First-principles data

Calculations on brenkite (Ca<sub>2</sub>(CO<sub>3</sub>)F<sub>2</sub>) with r²SCAN yield a mean on site force constant (Ca) of 126 N/m, a mean on site force constant (C) of 913 N/m, a mean on site force constant (O) of 398 N/m and a mean on site force constant (F) of 86 N/m. With r²SCAN+U, we obtain for LiMn(CO3)2 (P-1) a mean on site force constant (Li) of 37 N/m, a mean on site force constant (Mn) of 307 N/m, a mean on site force constant (C) of 878 N/m and a mean on site force constant (O) of 404 N/m. With r²SCAN+U, we obtain for Magnéli phase trivanadium pentoxide (P2/c) a mean on site force constant (V) of 323 N/m and a mean on site force constant (O) of 208 N/m. With r²SCAN+rVV10, we obtain for K<sub>2</sub>SiP<sub>2</sub> (Ibam) a mean on site force constant (K) of 32 N/m, a mean on site force constant (Si) of 231 N/m and a mean on site force constant (P) of 141 N/m. Calculations on Ta<sub>2</sub>Te (P4/nmm) with r²SCAN+rVV10 yield a mean on site force constant (Ta) of 195 N/m and a mean on site force constant (Te) of 116 N/m. With r²SCAN, we obtain for Nb<sub>3</sub>B<sub>4</sub> (Immm) a mean on site force constant (Nb) of 313 N/m and a mean on site force constant (B) of 223 N/m. Calculations on CsDyCdSe<sub>3</sub> (Cmcm) with r²SCAN+rVV10 yield a mean on site force constant (Cs) of 26 N/m, a mean on site force constant (Dy) of 104 N/m, a mean on site force constant (Cd) of 107 N/m and a mean on site force constant (Se) of 95 N/m. Calculations on Cs2NaMnF6 (I4/mmm) with r²SCAN+U yield a mean on site force constant (Cs) of 54 N/m, a mean on site force constant (Na) of 38 N/m, a mean on site force constant (Mn) of 385 N/m and a mean on site force constant (F) of 85 N/m.